Computed values

Q: What does HSE06 hybrid DFT give for interstitial O in amorphous In-Ga oxide (In:Ga = 1:5) (at a site where it rests at charge 0 as a peroxide ion, with O bonded to Ga at 1.89 Å, In at 2.19 Å, and O bonded to Ga at 1.92 Å, Ga at 1.99 Å, Fermi level at the conduction band minimum, against ½O2) (remark: a learned potential made the glass; not checked against measurements, and a related check on crystals missed; one site in one model)?
A: The formation energy in charge state 0 is 1.12 eV and the formation energy in charge state -2 is -1.83 eV.

Task: estimate the optB88-vdW//rev-vdW-DF2 result for Mo(HCl)(NH)Cl₃ adsorbed on the Mo/N-terminated (001) surface of β-Mo₂N (remark: the same calculation in rev-vdW-DF2 missed its lab check).
Answer: E_f (vs. Mo(s), HCl(g), NH₃(g), H₂(g)) -6.18 eV

Q: What does r2SCAN+rVV10//rev-vdW-DF2 give for cyclo[CH2CHCHCHCHCH] adsorbed on Si-terminated Mo3Si(110) (remark: the same calculation in rev-vdW-DF2 missed its lab check)?
A: The energy of formation from CH₄(g) and H₂(g) is 6.13 eV.

Q: What does HISS give for substitutional N at the O site in a-InGaZnO with In:Ga:Zn = 1:1:2 (at an O site originally bonded to Ga at 1.84 Å, Ga at 1.88 Å, Zn at 1.97 Å, Fermi level at the conduction band minimum, against ½N2 and ½O2) (remark: a learned potential made the glass; not checked against measurements, and a related check on crystals missed; a single hole may be bound too weakly; one site in one model)?
A: The formation energy in charge state 0 is 4.46 eV.

Task: estimate the HSE06 hybrid DFT result for one excess H2O in molecular or dissociated (2 OH) form in a-InGaZnO (In/Ga/Zn = 4/2/3) (at a site beside a void where it rests at charge 0 as two hydroxyls, with O bonded to Zn at 2.02 Å, In at 2.18 Å, In at 2.43 Å, and O bonded to Zn at 2.01 Å, Zn at 2.07 Å, In at 2.42 Å, Fermi level at the conduction band minimum, against water vapour) (remark: a learned potential made the glass; not checked against measurements, and a related check on crystals missed; without dispersion; one site in one model).
Answer: formation energy in charge state 0 -0.53 eV

Q: What does HSE06 hybrid DFT give for H interstitial in 1:4:1 (In:Ga:Zn) amorphous In-Ga-Zn oxide (mean over 4 sites with 1 In + 1 Ga + 1 Zn around the hydroxyl's O, Fermi level at the conduction band minimum, against ½H2) (remark: a learned potential made the glass; not checked against measurements)?
A: The formation energy in charge state +1 is -0.24 eV.

Task: estimate the DD-PBE0 result for one excess H2O in molecular or dissociated (2 OH) form in a-InGaZnO (In/Ga/Zn = 1/3/2) (at a site beside a void where it rests at charge 0 as two hydroxyls, with O bonded to Ga at 1.89 Å, Zn at 2.00 Å, Zn at 2.28 Å, and O bonded to Ga at 1.94 Å, Zn at 1.99 Å, Fermi level at the conduction band minimum, against water vapour) (remark: a learned potential made the glass; not checked against measurements, and a related check on crystals missed; without dispersion; one site in one model).
Answer: formation energy in charge state 0 -1.10 eV

Q: What does r2SCAN+rVV10//rev-vdW-DF2 give for the C(C)CHCHCHCH ring adsorbed on Ir(111) (remark: the same calculation in rev-vdW-DF2 missed its lab check)?
A: The energy of formation from CH₄(g) and H₂(g) is 6.28 eV.